Computed values

Within PBEsol, chromium nitride (CrN) (P-6m2, no. 187) is found to have an E_f of -0.76 eV per atom. Measurements on CrN (Fm-3m) find a formation enthalpy of -117.2 kJ/mol (298 K). Zr2Sn3S2Se8 (P3m1) was studied in SevenNet-l3i5+D3(BJ) (machine-learned potential), where its mean atomic volume equals 25.0 Å³/atom.